Calculated properties

r2SCAN gives the 121Sb Mössbauer parameters of Pt4PdCa2Sb3 (P-4m2, No. 115) a mean isomer shift against InSb of 1.87 mm/s.

r2SCAN gives Rh4Ir5 (I4/mmm) a field gradient Vzz (Rh) of -0.60 ×10²¹ V/m² and a field gradient's asymmetry (Rh) of 0.47.

r²SCAN+U predicts that elpasolite CeKCs2F6 has a mean Bader basin volume (Cs) of 38.7 Å³, a mean Bader basin volume (K) of 18.2 Å³, a mean Bader basin volume (Ce) of 17.8 Å³ and a mean Bader basin volume (F) of 18.6 Å³.

r²SCAN+rVV10 predicts that (O2)AuF6 (P-1) has an electron mass (at 19° from [11−1]) of 7.5 m_e and an electron mass (at 18° from [101]) of 9.8 m_e.

r2SCAN gives Al2Pd6La3 (Im-3m, No. 229) a states at the Fermi level per eV per atom of its element (La 5d) of 0.56, a states at the Fermi level per eV per atom of its element (La 4f) of 0.063, a states at the Fermi level per eV per atom of its element (Pd 4d) of 0.10 and a states at the Fermi level per eV per atom of its element (Al 3p) of 0.52.

HSE06 gives Ga2MnI2Cl6 (C2/m, No. 12) a sizes of the largest moments within atomic spheres (Mn) of 4.51 μB.

r²SCAN+rVV10 predicts that SnNSe (P2_1/c, No. 14) has an elastic constant (C46) of 8.3 GPa.

r²SCAN+rVV10 predicts that PaRbI2Br8 (P-1, No. 2) has a field gradient Vzz (I) of 167 ×10²¹ V/m², a field gradient's asymmetry (I) of 0.06, a quadrupole coupling size (I) of 2773 MHz and a highest NQR line (I) of 831 MHz.

r²SCAN+U gives RbCeMgCl6 (P-31c) a magnetic moment of 0.11 μB/atom.

r²SCAN+rVV10 gives RuY6I10 (P-1, No. 2) an electron mass (at 9° from [10−1]) of 4.9 m_e, an electron mass (at 22° from [101]) of 6.6 m_e and an electron mass (at 4° from the normal to the ac plane) of 18 m_e.

r2SCAN gives Co15Fe2Sc2 (R-3m, No. 166) a mean Bader basin volume (Sc) of 10.8 Å³, a mean Bader basin volume (Fe) of 11.4 Å³ and a mean Bader basin volume (Co) of 12.5 Å³.

r2SCAN predicts that Y6Ge2TeS3 (C2/m) has an interband ε2 (3 eV) of 7.4 and an interband ε2 (5 eV) of 7.1.

r²SCAN+rVV10 gives Pb2SbI (R-3m, No. 166) a computed least direct gap of 0.16 eV and a computed band gap with spin-orbit coupling of 0.00 eV.

r²SCAN+rVV10 shifted to the HSE06 gap predicts that CuAt (I4/m, No. 87) has a refractive index at long wavelengths of 2.67, an electronic permittivity of 7.13, a refractive index at 589 nm of 2.75, a birefringence at long wavelengths of 0.045, a birefringence at 589 nm of 0.181 and an onset of direct absorption at 1 per μm of 1.21 eV.

r2SCAN predicts that aluminium orthophosphate (AlPO4) (C2, No. 5) has an electron mass (along b) of 0.58 m_e and an electron mass (across that direction) of 0.60 m_e.

r²SCAN+U+rVV10 gives Mn2SrTl3Cl9 (P-3m1, No. 164) a quadrupole coupling size (Mn) of 4.02 MHz and a highest NQR line (Mn) of 1.21 MHz.